First-principles data

Calculations on LuMoO$_{4}$Cl [P$\bar{1}$, #2] (biaxially strained by -1% in the (001) plane) with DSH+SOC yield a theoretical smallest direct gap of 5.819 eV.